Simulation summary

formula; space group; functional; remark; formation energy per atom [eV/atom]
Ge6SSe6Sn; R3m, #160; DFT (LDA); doubtful: it includes the strain energy of another functional's geometry; -0.3
CoAg; P4/nmm; DFT (LDA); -; 0.2